Calculated properties

We ran PBEsol on HSE06 geometries on Al incorporated on the Hf sublattice (Al_Hf) in hafnium oxide (Pca21) (charge +1, spin 1, about C1 symmetry, nucleus: O with 1 Al at 2.02 Å and 2 Hf at 2.16 to 2.31 Å, with the most spin, mean of 2 alike) (remark: a lower, rearranged state exists; the electron may be partly the host's own) and found that its ¹⁷O isotropic hyperfine coupling constant is -12.2 MHz, its anisotropic part b of the ¹⁷O hyperfine interaction (A∥ = a_iso + 2b) is -42.4 MHz, its CQ(¹⁷O) is -8.17 MHz and its spin-up minus spin-down electron count in the atom's Voronoi cell is 0.588 electrons. We ran LAK on ThCr2Si2-type SrCo2Si2 (r2SCAN-relaxed structure) and found that its average Fermi velocity is 5.82 ×10⁵ m/s.